Calculated properties

CoPd (space group R-3m), (11-20) surface, 6.6 Å film by GGA-PBEsol → mean nearest-neighbor separation 2.468 Å, separation of the film's two opposite outermost atomic planes 5.327 Å, closest atom–atom distance 2.324 Å
L12 La₃In(111) slab, thickness t = 14.7 Å by PET-OMat-S (machine-learned potential) → γ_surf 0.60 J m⁻²
monoclinic Te (space group C2), neutral lattice vacancy (site 1 of 2), -2% biaxial (11-20) strain, 24-atom supercell, elemental reference states by PBE+D3 (remark: doubtful: it includes the strain energy of another functional's geometry) → defect formation enthalpy ΔHf 0.58 eV
monoclinic K1 S2 Sb1(001) slab (space group C2/c), thickness t = 8.9 Å by GGA-PBE → ionization potential (IP) 4.67 eV
lacunar spinel V₄GaS₈(001) slab (space group F-43m), thickness t = 9.6 Å by r²SCAN → electronic density of states near the Fermi level (within about 0.2 eV) 0.139 states/eV per atom, spin polarization near the Fermi level -77.51 %, maximum site-projected spin moment 1.463 μB
monoclinic Ge1 Pb3 Se3 Te1 (space group Cm) by DFT-LDA (remark: doubtful) → computed E_gap (HOMO-LUMO) 0.164 eV
trigonal As1 B3 P1 Sb1(11-20) slab (space group P3m1), thickness t = 3.4 Å by PET-MAD-S 1.6 (machine-learned potential) → γ_surf 1.04 J m⁻²
monoclinic ordered AlP₀.₂₅As₀.₂₅Sb₀.₅(010) slab (space group Cm), thickness t = 10.4 Å by r²SCAN → mean nearest-neighbor separation 2.454 Å, separation of the film's two opposite outermost atomic planes 9.219 Å, closest atom–atom distance 2.314 Å
monoclinic C8 Ta1 Ti6 W1 (space group P2/m) by GGA-PBEsol → average distance from W to its 6 nearest neighbors 2.164 Å, average distance from Ta to its 6 nearest neighbors 2.181 Å
HfThSi2O8 (space group I-4m2), F substituting for O (site 1 of 2), 1 in 24 by r2SCAN+D3(BJ) → computed maximum bandgap in the neighbourhood of the Fermi energy 4.463 eV, computed E_gap (HOMO-LUMO) 0.771 eV
rock-salt LiI by r²SCAN → a-axis length 6.001 Å; vs experimental value: a = 6 Å (rock salt, X-ray diffraction)
rhombohedral Ag1 In1 Te2(11-20) slab (space group R3m), thickness t = 7.0 Å by PET-MAD-S 1.6 (machine-learned potential) → γ_surf 0.24 J m⁻²